{"compound": "monoclinic HfO2", "space_group": "P2_1/c, #14", "system": "Sn_Hf-Cu_i pair", "method": "PBE0", "(+3/+2) charge transition level above the VBM [eV]": 0.98, "(+2/+1) charge transition level above the VBM [eV]": 2.80, "(+1/-1) charge transition level above the VBM [eV]": 4.53}